DFT results

ordered Ge0.25Si0.75 [P-4m2], at 0.5 GPa by r2SCAN (remark: doubtful: two programs disagree under PBEsol) => lattice thermal conductivity along the c axis at 300 K 77.03 W/(m K) [measured: Ge0.25Si0.75 (alloy, amorphous): thermal conductivity = 0.76 W/(m K) (298 K, sputtered film, out-of-plane)]
TiGe2C3 [P6_3mc] by PBEsol (remark: doubtful: two programs disagree under PBEsol) => lattice thermal conductivity along the c axis at 300 K 48.16 W/(m K)
GeSi2 [I41/amd] by PBEsol (remark: doubtful: two programs disagree under PBEsol) => lattice thermal conductivity along the c axis at 300 K 44.15 W/(m K)
InAl5As6 [P3m1] by PBEsol (remark: doubtful) => lattice thermal conductivity along the c axis at 300 K 11.32 W/(m K)
beryllium telluride [P-3m1] by rev-vdW-DF2 (remark: doubtful: two programs disagree under rev-vdW-DF2) => lattice thermal conductivity along the c axis at 300 K 2.126 W/(m K)
InAl2N3 [P-3m1], +3% uniaxial strain along [1-100] by PBEsol (remark: doubtful) => lattice thermal conductivity along the c axis at 300 K 9.302 W/(m K)
tetragonal PbTiO3 [P4mm], -2% uniaxial strain along [100] by r2SCAN (remark: doubtful) => lattice thermal conductivity along the c axis at 300 K 4.109 W/(m K) [measured: unstrained PbTiO3 (P4mm): thermal conductivity = 2 W/(m K) (single crystal)]
hexagonal zinc selenide by r2SCAN (remark: doubtful: two programs disagree under PBEsol) => lattice thermal conductivity along the c axis at 300 K 18.39 W/(m K) [measured: ZnSe (F-43m): thermal conductivity = 0.19 W/(cm K) (298 K)]